Calculated properties

r2SCAN+rVV10 gives MgBi2 [C2/m, No. 12] a R(450 nm) of 57 %, a R(550 nm) of 60 %, a R(633 nm) of 61 % and a R(650 nm) of 61 %.

r2SCAN+rVV10 predicts that CsTaI6 [C2/c, No. 15] has a modulus of rigidity of 8.4 GPa, an elastic modulus (E) of 21.0 GPa, a Poisson's coefficient ν of 0.25, a theoretical density of 5.52 g/cm3, a K of 13.8 GPa and a universal anisotropy index (5G_V/GR + KV/KR − 6) of 0.19.